Calculated properties

## ordered Mg0.75Cd0.25S (space group P-43m, no. 215)
PET-MAD-S 1.6 (machine-learned potential) results
average volume per atom: 23.3 A^3/atom

## Sr3Ti2GeO9 (space group P-3m1, no. 164)
MACE-MPA-0 (machine-learned potential) results
average volume per atom: 11.9 A^3/atom

## SrP6 (space group Fddd, no. 70)
PBEsol results
average volume per atom: 20.0 A^3/atom

## YPd2AgGa2 (space group P-3m1)
PET-OMat-S (machine-learned potential) results
average volume per atom: 18.2 A^3/atom